compound	space group	method	result
Ti2ZnO	Cmcm	DFT-r2SCAN	dNN(Ti–O) 2.05 angstrom; dNN(Zn–Zn) 2.45 angstrom
CdGe2O5	P-1, No. 2	DFT-r2SCAN	dNN(Ge–O) 1.75 angstrom; dNN(Cd–O) 2.22 angstrom
Nb2InO6	C2/m, No. 12	DFT-r2SCAN	dNN(Nb–O) 1.85 angstrom; dNN(In–O) 2.27 angstrom
La2FeSbO7	Imma	r²SCAN+U	dNN(Sb–O) 1.99 angstrom; dNN(Fe–O) 2.04 angstrom; dNN(La–O) 2.28 angstrom
BiLuBa2O6	R-3, No. 148	DFT-r2SCAN	dNN(Bi–O) 2.10 angstrom; dNN(Lu–O) 2.18 angstrom; dNN(Ba–O) 2.81 angstrom
MgZnTe2	P3m1	r²SCAN+rVV10	dNN(Zn–Te) 2.64 angstrom; dNN(Mg–Te) 2.74 angstrom
As2Se3	P-3m1	r²SCAN+rVV10	dNN(As–Se) 2.62 angstrom
cobalt hydroxybromide	C2/m, No. 12	r²SCAN+U	dNN(O–H) 0.97 angstrom; dNN(Co–O) 2.06 angstrom; dNN(H–Br) 2.34 angstrom